First-principles data

According to rev-vdW-DF2, Hf$_{2}$ZrSe$_{4}$Te$_{2}$ (No. 156) (+2% biaxial strain in the (0001) plane, other dimensions held) has a density of states within about 0.2 eV of the Fermi level of 0.212 states/eV per atom, an energy relative to the unstrained cell of 7.858 meV/atom and a mean in-plane stress, positive in tension of 2.237 GPa. At the revTPSS level, CaIn$_{2}$Si$_{2}$ (No. 99) (+1% biaxial strain in the (001) plane) (remark: doubtful) shows a density of states within about 0.2 eV of the Fermi level of 0.153 states/eV per atom.